According to r2SCAN+rVV10, ScNi3H (space group Pm-3m) has an enthalpy of formation of -0.4 eV/atom. According to r2SCAN+rVV10 (on a learned potential's structures, which DFT didn't relax again where its forces were small, with any size correction from that potential's own relaxations), Ba2CaF6 (space group P-3) (ion: Ca, by: vacancy, directions: 1) has a migration barrier for vacancy-mediated Ca diffusion of 0.45 eV. At the r2SCAN+rVV10 level, MgZnO2 (space group P4/mmm, tetragonal) shows a volume per atom of 9 Å³ per atom. According to r2SCAN, hexagonal RhB has a magnetic moment of 0.0 Bohr magnetons per atom. At the r2SCAN level, Ca4P6N12S (space group I-43m, cubic) shows an enthalpy of formation of -1.2 eV/atom. According to r2SCAN+rVV10, elpasolite Cs2NaErCl6 has a calculated density of 3.75 g/cm^3 and an energy relative to the most stable decomposition products of -31 meV/atom. According to r2SCAN, the (001) surface of LaPdGe (space group P4/nmm) has a WF of 2.1 eV. At the r2SCAN+rVV10 level, ZnCrO4 (space group Cmcm, orthorhombic) shows a calculated density of 4.29 g/cm^3, an energy relative to the most stable decomposition products of -58 meV/atom and a cohesive energy of the solid of 4.61 eV/atom.